Calculated properties

crystal & symmetry & system & method & result \\
\hline
wurtzite GaN & - & substitutional beryllium impurity at the gallium site adjacent to a substitutional zinc impurity at the gallium site ($\mathrm{Be_{Ga}}$–$\mathrm{Zn_{Ga}}$), charge -1, spin 1/2, about C1 symmetry, nucleus: Ga with 4 N at 1.93 to 1.96 Å, 1.96 Å from the atom with the most spin & HSE06 & ⁶⁹Ga quadrupolar coupling constant C$_Q$ 6.32 MHz; quadrupolar asymmetry parameter η$_Q$ 0.83; N↑ − N↓ in the atom's Voronoi cell -0.004 electrons; s-orbital spin population in the atom's PAW sphere -0.005 electrons; p-projected spin magnetization within the atom's PAW sphere -0.010 electrons; N$_d$↑ − N$_d$↓ in the atom's PAW sphere 0.009 electrons \\
beta-Ga$_2$O$_3$ & C2/m & substitutional iron impurity at the gallium site adjacent to a substitutional magnesium impurity at the gallium site ($\mathrm{Fe_{Ga}}$–$\mathrm{Mg_{Ga}}$), charge -1, spin 5/2, on the Ga site with 6 O at a mean 2.00 Å and the Ga site with 6 O at a mean 2.00 Å, about C1 symmetry, nucleus: Ga with 4 O at 1.81 to 1.87 Å, 3.26 Å from the atom with the most spin & PBEsol on HSE06 geometries & ⁶⁹Ga quadrupolar coupling constant C$_Q$ -16.3 MHz; N↑ − N↓ in the atom's Voronoi cell 0.014 electrons \\